Task: estimate the r2SCAN+rVV10 result for Ba(PF6)2 (space group P-42_1m, No. 113).
Answer: mean atomic volume 14.2 Å^3/atom

Q: What does r²SCAN give for RbSrPd4Tl2 (space group P2/m)?
A: The mean atomic volume is 26.5 Å^3/atom.

Task: estimate the r2SCAN+rVV10 result for Ca3C6ICl5 (space group R3m, No. 160).
Answer: mean atomic volume 21.4 Å^3/atom

Q: What does r2SCAN+rVV10 give for Tl2Pt3Se4 (space group Immm, No. 71)?
A: The mean atomic volume is 23.0 Å^3/atom.

Task: estimate the r²SCAN result for NaGeOsO5 (space group C2/c, No. 15).
Answer: mean atomic volume 12.1 Å^3/atom

Q: What does r²SCAN give for LiSrH3 (space group P-3m1, No. 164)?
A: The mean atomic volume is 10.9 Å^3/atom.

Q: What does r2SCAN+rVV10 give for Cs2K2AuBi (space group Pmn2_1, No. 31)?
A: The mean atomic volume is 41.0 Å^3/atom.

Q: What does r2SCAN+rVV10 give for LaCI (space group C2/m, No. 12)?
A: The mean atomic volume is 28.3 Å^3/atom.